Calculated properties

r2SCAN on r2SCAN+rVV10 geometries predicts that a C atom (in CO; bonded to O, and to Ti of the surface) of the adsorbed product of the step W(CO)6 → W(CO)5* + CO* on clean TiN(100) surface (adsorbed at a surface density of 0.86 × 10¹⁴ per cm²) (remark: the program warned about the relaxation's electronic state; the product may have lower forms) has a net Bader charge of the carbon atom in the ground state of 0.95 e, a QTAIM charge of C in the presence of the core hole, including the hole's charge of 0.28 e and an extra electrons in the adsorbate's Bader volumes with the core hole relative to the ground state (overestimate of charge transfer) of 1.13.